Calculated properties

amorphous Ga-Zn oxide (Ga:Zn = 2:1), O atom (bonded to 2 Ga and 2 Zn; 3.57 Å from the defect) at an O vacancy holding one H (charge +1; as H on metal; the missing O was bonded to 2 Ga and 2 Zn; nearest metals Ga at 2.2 Å, Zn at 2.4 Å, Ga at 2.4 Å, Zn at 2.6 Å and Ga at 3.5 Å) / r²SCAN (remark: not checked against measurements; a learned potential made the glass; without the cell's charged background, about 0.2 eV higher per unit of positive charge; with the core hole its sign may differ) / initial-state ΔBE(O 1s) vs. the O mean in the defect-free film: 0.19 eV / initial-state contribution to the O 1s binding energy shift, referenced to the same atom with no defect present: 0.14 eV
a shorted capacitor of polar (Pca21) Hf0.5Zr0.5O2 (001) between Mo(110) electrodes, 8 cation planes thick, ordered alloy, bcc Mo strained to fit the film, abrupt single-domain model, polarization counted from cubic fluorite, with Hf in place of all the outermost cations at its top interface, polarized away from the top interface / r2SCAN+rVV10 (remark: not checked against measurements) / P_z(film center)/P_z(bulk): 101 %
amorphous In-Ga oxide (In:Ga = 1:2), O atom (bonded to 1 In and 2 Ga; 2.72 Å from the defect) at an O vacancy (charge +2; the missing O was bonded to 3 In and 1 Ga; nearest metals Ga at 2.3 Å, In at 2.3 Å, In at 2.4 Å, In at 2.7 Å and Ga at 2.9 Å) / LAK on r2SCAN geometries (remark: such values missed their lab check; a learned potential made the glass) / C_Q(¹⁷O): 4.60 MHz
amorphous Y2Si2O7 network, reaction Si-O + HF → Si-F + H-O of one molecule with one Si-O bond, single site chosen for a low-energy product: bond length 1.65 Å, Si under attack bound to 4 O, departing O bound to 1 Si and 2 Y with angles of 92° and 122° to that bond / rev-vdW-DF2 on r2SCAN+rVV10 geometries (remark: the same calculation in r2SCAN+rVV10 missed its lab check on reaction energies; a learned potential made the glass; other bonds change too; the search is unsure in glasses with a metal; the molecule falls apart with no barrier) / overall reaction energy from the free gas molecule and guest-free glass to the product (negative if downhill): -1.20 eV
a-InGaZnO4 at a low density of 5.24 g/cm³, O atom (bonded to 3 In and 1 Zn; 3.51 Å from the defect) at an O vacancy with one H 3.9 Å away (charge -1; as H on metal; the missing O was bonded to 2 In and 1 Ga; the metals nearest to the vacant site are In at 1.6 Å, In at 2.0 Å, In at 2.9 Å, In at 3.5 Å and Ga at 3.5 Å) / r²SCAN (remark: such values missed their lab check; a learned potential made the glass; metals trap two of the electrons, and in HSE06 such forms are almost never as stable as charge +1) / C_Q(¹⁷O): 1.93 MHz / asymmetry parameter of the nuclear quadrupole interaction: 0.74
hydroxylated monoclinic HfO2(-111), with 2.3 terminal OH and 2.3 bridging OH per nm², C atom (bonded to 3 H and B, and to Hf of the surface) of intact adsorbed BMe3, coverage 0.76 per nm² / r2SCAN ΔSCF on r2SCAN+rVV10 geometries (remark: its lab check passed, but had no case like this) / C 1s binding energy (referenced to the vacuum level of the adsorbate-free surface, calibrated to one measured line): 288.14 eV
Si–O bond cleavage in Si(OH)F2-OSiH3 (a cluster model of SiO2) by OH⁻ in aqueous solution, no further explicit waters, etchant at 1 mol/L, associative path / B3LYP-D4/C-PCM (remark: this method missed its lab check; with so few waters the barrier may be far off) / free-energy increase ΔG at 25 °C between the two states identified by ωB97M-V as setting the barrier: 82.4 kJ/mol
alpha-Al2O3 (R-3c), Mg on Al's site next to interstitial Cu, charge +1, spin 1/2, about C1 symmetry, nucleus: O with 4 Al at 1.93 to 2.07 Å and 1 Cu at 1.95 Å, 1.95 Å from the atom with the most spin / HSE06 / oxygen-17 hyperfine interaction tensor eigenvalue closest to zero: -19.0 MHz / ¹⁷O principal hyperfine coupling constant (middle by magnitude): -19.0 MHz / principal component of A(¹⁷O) with the largest absolute value: -62.6 MHz / core-polarisation term of the isotropic ¹⁷O HFCC: 11.1 MHz
gas-phase reaction of RhH(CO)3 with GeH4 giving the oxidative-addition product RhH2(GeH3)(CO)3 / collision-limit rate theory on CCSD(T)//ωB97X-D3(BJ) (remark: the same calculation in ωB97M-V missed its lab check on rates; no saddle was found, and the real rate may be far lower; may be far slower at low pressure) / upper bound on log10(k_∞/cm³ molecule⁻¹ s⁻¹) at 100 °C: -9.5 / upper bound on log10(k_∞/cm³ molecule⁻¹ s⁻¹) at 200 °C: -9.5 / upper bound on log10(k_∞/cm³ molecule⁻¹ s⁻¹) at 300 °C: -9.4 / upper bound on log10(k_∞/cm³ molecule⁻¹ s⁻¹) at 400 °C: -9.4
TaTiN2 (I41/amd, No. 141), F interstitial (F_i), ground-state site, F source: HF, by-product: H2 / PBEsol on rescaled r2SCAN geometries (remark: not checked against measurements; the real crystal is probably full of vacancies, unlike this ideal one) / solution energy without ZPE correction: 4.94 eV / solution energy E_sol with r²SCAN ZPE: 4.90 eV
the reaction N2H4* → NH2NH* + H* on Ru(0001) precovered with 11.8 F per nm², 1.02 nm² cell / optB88-vdW//rev-vdW-DF2 (remark: the same calculation in rev-vdW-DF2 missed its lab check on clean surfaces' barriers; the barrier may be too high, as the path starts above the reactants' lowest state; any barrier to entering the layer is left out) / saddle-point energy with respect to the gaseous reactant: -0.68 eV
atomic fluorine incorporated interstitially just below the Si-terminated (021) facet of ZrSi2, axes c < a < b, 1.6 F atoms/nm², most stable site within 2.58 Å below the surface / RPBE on rescaled rev-vdW-DF2 geometries (remark: the same calculation in rev-vdW-DF2 missed its lab check on pure metals) / absorption energy E_abs of F referenced to HF(g) − 1/2 H2(g) (negative when exothermic): 1.48 eV / energy difference ΔE with respect to F at the surface adsorption site: 2.63 eV
reaction H2* → 2 H* on Al-terminated Al3Ta(110) precovered with 8.6 CH3 per nm², in-plane cell area 1.4 nm² / harmonic transition-state theory on r2SCAN+rVV10//rev-vdW-DF2 (remark: the same calculation in rev-vdW-DF2 missed its lab check on clean surfaces' barriers; the layer has a lower arrangement that the search missed; the saddle is mainly another motion than the bond's breaking) / log10(k_f/s⁻¹) at 200 °C: 3.2 / log10(k_f/s⁻¹) at 300 °C: 4.4 / log10(k_f/s⁻¹) at 400 °C: 5.3 / log10 of the reactive sticking coefficient at 300 °C, neglecting site blocking by the layer: -7.4
4H-carborundum, Ru interstitial (Ru_i), total magnetic moment 0 μB for q = +2 and 1 μB for q = +1 / r²SCAN (remark: the carrier changes its orbital on the way; from an extrapolated curve; such barriers missed their lab check, and real ones can be far lower) / electron capture barrier E_b (classical, CCD, initial charge state q = +2): 0.53 eV
a shorted capacitor of tetragonal (P4mm) PbZr0.5Ti0.5O3 (001) between Co-ended CoAl(001) electrodes, 16 cation planes thick, ending in (Zr,Ti)O2 below and PbO above, ordered alloy, CsCl-type CoAl strained to fit the film, abrupt single-domain model, polarized toward the top interface, planes counted from the interface that the polarization points away from / r2SCAN+rVV10 (remark: not checked against measurements) / g(E_F) for cation layer 7: 3.4e-06 per eV per cation / g(E_F) for cation layer 8: 3.3e-06 per eV per cation / g(E_F) for cation layer 9: 2.4e-06 per eV per cation / g(E_F) for cation layer 10: 3.5e-05 per eV per cation / g(E_F) for cation layer 11: 5.9e-05 per eV per cation / g(E_F) for cation layer 12: 0.00047 per eV per cation
OH/F-covered GaN(0001), 3 F per 4 top Ga, non-dissociative adsorption, θ = 0.95 nm⁻² / rev-vdW-DF2//r2SCAN+rVV10 (remark: not checked against measurements; a self-trapped state could be lower; the gap nearly closes, so it's sensitive to the cell and method; the slab has an unscreened polarization field; a bond of the surface opens) / E_ad (negative values indicate attraction to the surface): -2.34 eV
clean Si(100)-p(2×2) asymmetric-dimer surface after addition of 13.5 F/nm², one impact of a neutral 75 eV Ar atom, perpendicular incidence, impact site 0.1 Å from the centre of the largest hollow among the top atoms, path missing F (0.5 Å below the top) by 1.44 Å and Si (3.5 Å below the top) by 0.89 Å, slab temperature 0 K, at the time of peak projectile force / r2SCAN molecular dynamics (remark: the slab is thin for this impact; one trajectory, not a mean) / depth z of the projectile (z = 0 at the topmost host atom, z > 0 below): 2.52 angstrom
monoclinic zirconium oxide, Ga substituting for Zr neighboring C substituting for O (Ga_Zr–C_O), charge +2, spin 1/2, on the O site with 3 Zr at a mean 2.09 Å, about C1 symmetry, nucleus: Zr with 7 O at 2.05 to 2.28 Å, 3.11 Å from the atom with the most spin / r2SCAN on HSE06 geometries / e²qQ/h (⁹¹Zr): -21.1 MHz / local spin population from Voronoi analysis: 0.007 electrons
amorphous In-Ga-Zn oxide (In:Ga:Zn = 2:3:1), O atom (bonded to 1 In, 1 Ga and 1 Zn at 1.78 to 2.09 Å), defect-free, quenched sample 8 / LAK on r2SCAN geometries (remark: such values missed their lab check; a learned potential made the glass) / C_Q(¹⁷O): 3.84 MHz
GaSb (gallium(III) antimonide), Y substituting for Ga (Y_Ga), neutral, Y relaxed off-center, resembling a vacancy-interstitial pair / r²SCAN / Y self-force constant along the softest principal axis: 5.5 eV/Å² / middle eigenvalue of the on-site force-constant matrix of Y: 8.2 eV/Å² / on-site force constant of Y along the stiffest direction: 8.2 eV/Å²
(101)-oriented α-cristobalite SiO2 with a single-silanol surface concentration of 4.9 × 10¹⁴ cm⁻², S atom (in Cl3HSW; bonded to H and W) of the adsorbed product of the step O-WCl4* + H2S → O-WCl3(SH)* + HCl (earlier: WCl5 binds at O-H and loses Cl as HCl), adsorption density 0.61 nm⁻² / r2SCAN on r2SCAN+rVV10 geometries (remark: the product may have lower forms) / ground-state Bader charge of S: -0.26 e / Bader charge of S with the core hole (hole charge included): -0.20 e / extra electrons in the adsorbate's Bader volumes with the core hole relative to the ground state (overestimate of charge transfer): 0.16
Hf0.5Zr0.5O2 (polar orthorhombic Pca2₁) doped with Ca on 6.25% of the cation sublattice and charge-balanced by vacancies on 3.12% of O sites, coherent with the (111) plane of the polar phase at -2% biaxial strain, in its own most stable orientation, one SQS supercell (Hf15Zr15Ca2O62) / r2SCAN+rVV10 (remark: not checked against measurements) / calculated band-gap energy (counting any defect levels): 3.98 eV
Ge(111) with H termination away from the reaction site, reaction F* + H* → HF(g) (recombinative desorption) at two neighbouring top atoms (Ge-F and Sn-H), A = 1.25 nm² per surface cell / transition-state theory on r2SCAN+rVV10 (remark: this method missed its lab check on barriers) / log10 k (k in s⁻¹) at 300 °C: -0.3 / log10 k (k in s⁻¹) at 400 °C: 1.7 / log10 k (k in s⁻¹) at 500 °C: 3.1
ZrC (zirconium monocarbide) (Fm-3m, No. 225), vacancy-assisted Re migration, on the Zr sublattice, in a pair with one Zr vacancy / optB86b-vdW on r2SCAN geometries (remark: the same calculation in r2SCAN missed its lab check; a lower path may be missing) / Q at fixed vacancy concentration: 4.03 eV